With r²SCAN, we obtain for KReCl6 (potassium rhenium chloride) in Fm-3m, #225 a total magnetic moment per atom of 0.25 μB/atom.
With r²SCAN, we obtain for the (110) surface plane of RuRhCo intermetallic in I4mm, #107 (slab thickness = 9.3 Å) a total magnetic moment per atom of 0.87 μB/atom.
With HSE06, we obtain for the (001) surface plane of scheelite thulium vanadate (slab thickness = 5.5 Å) a total magnetic moment per atom of 0.33 μB/atom.
With LDA, we obtain for the (001) surface plane of U2RuC2 (uranium ruthenium carbide) in I4/mmm, #139 (slab thickness = 6.2 Å) (remark: doubtful) a total magnetic moment per atom of 0.29 μB/atom.